Compound & Symmetry & System & Method & Remark & Result \\
\hline
Pd7Al3 & C2/m & -0.8% biaxial strain in the (010) plane & MEAM (force field) & - & strain energy E$_{s}$ 1.129 meV per atom; mean in-plane normal stress in the tension-positive convention -1.681 GPa \\
C$_{13}$H$_{10}$N$_{4}$Te$_{5}$ & C2 & under biaxial strain of -0.75% in the (010) plane & PET-OMAD-S+D3(BJ) (machine-learned potential) & doubtful: it relaxed to a cell whose proportions differ from the given one's by over 8% & strain energy E$_{s}$ 0.196 meV per atom; mean in-plane normal stress in the tension-positive convention -0.310 GPa \\
SiN2 & Pa-3 & +1.2% biaxial strain in the (001) plane & SCAN+rVV10 & - & strain energy E$_{s}$ 5.132 meV per atom; mean in-plane normal stress in the tension-positive convention 9.788 GPa \\
kesterite Cu2ZnGeS4 & I-4, No. 82 & -3% [110] uniaxial strain, lateral dimensions fixed & PET-OMat-S (machine-learned potential) & - & strain energy E$_{s}$ 7.331 meV per atom; uniaxial tensile stress (negative in compression) -4.155 GPa \\